Simulation summary

CdFe2Sb2P6O24 in R-3; PBE+U; net magnetic moment 0.29 μB/atom
TiSn₂S₄Se₂ in #156, neutral selenium monovacancy (V_Se) (next to 3 Ti), 36-atom simulation cell; PBEsol0; largest spin moment on one atom 0.652 μB
zinc-blende GaN in F-43m, (110) surface, 6.4 Å film; GGA-PBE; surface energy 1.67 J/m2
ordered W₀.₅Mo₀.₅SSe in #6, freestanding sheet, layer count 2; PBE+D3(BJ) (remark: doubtful); mean electron effective mass 0.62 m_e